Calculated properties

| Compound | Space group | Theory | Remark | Result |
|---|---|---|---|---|
| C15H12Ag2N4O6S | P-1 | r2SCAN+rVV10 | - | electrons per atom (filled shells, Ag 4d) 9.9; band centre from the valence band top (filled shells, Ag 4d) -2.09 eV; electrons per atom (filled shells, C 2p) 2.8; band centre from the valence band top (filled shells, C 2p) -5.37 eV; electrons per atom (filled shells, O 2p) 4.5; band centre from the valence band top (filled shells, O 2p) -3.78 eV |
| C₆FeN₆Sn₂ | P3̄ | r2SCAN+rVV10 | - | hole mass (in the ab plane) 3.7 m_e; hole mass (along c) 1.9 m_e |
| Co₃Rh | P6₃/mmc | r²SCAN | - | resistivity times mean free path along worst axis 10.9 ×10⁻¹⁶ Ω m²; spin polarisation of current 34 % |
| Ti6Pt5Ga | C2/m | r²SCAN | metallic, and in good metals electrons carry most of the heat | bulk over shear modulus 2.32; longitudinal sound speed 5.02 km/s; transverse sound speed 2.63 km/s; mean sound speed 2.94 km/s; Debye temperature 351 K; minimum lattice thermal conductivity 0.92 W/(m K) |
| Mn3SnGe2 | P6/mmm | r²SCAN | - | net moment 0.0 μB per atom |
| La2Co2Sn | Cmmm | r²SCAN | - | states at the Fermi level per eV per atom of its element (La 5d) 0.51; states at the Fermi level per eV per atom of its element (La 4f) 0.076; states at the Fermi level per eV per atom of its element (Co 3d) 0.47; states at the Fermi level per eV per atom of its element (Sn 5s) 0.036; states at the Fermi level per eV per atom of its element (Sn 5p) 0.53 |
| HfNSc | P3m1 | HSE | - | calculated band gap 0.0 eV |
| Co₂Na₅O₅ | C2/c | r2SCAN+U | - | electron mass (along a) 14 m_e; electron mass (along b) 22 m_e |